Simulation summary

We ran r2SCAN+SOC on positive charge carriers (holes) in o-P2O5 (remark: The holes are so heavy that they may hop rather than move in bands, which the calculation assumes) and found that its Seebeck coefficient α for a doping density of 1e+18/cm³ at room temperature is 772 μV K⁻¹, its Seebeck coefficient α for a doping density of 1e+19/cm³ at room temperature is 574 μV K⁻¹, its Seebeck coefficient α for a doping density of 1e+20/cm³ at room temperature is 377 μV K⁻¹ and its Seebeck coefficient α for a doping density of 1e+21/cm³ at room temperature is 191 μV K⁻¹.
When holes in KSc2F7 (Cmmm) is calculated with r2SCAN+SOC (remark: The holes are so heavy that they may hop rather than move in bands, which the calculation assumes), the Seebeck coefficient α for a doping density of 1e+18/cm³ at room temperature is 837 μV K⁻¹, the Seebeck coefficient α for a doping density of 1e+19/cm³ at room temperature is 639 μV K⁻¹, the Seebeck coefficient α for a doping density of 1e+20/cm³ at room temperature is 441 μV K⁻¹ and the Seebeck coefficient α for a doping density of 1e+21/cm³ at room temperature is 248 μV K⁻¹.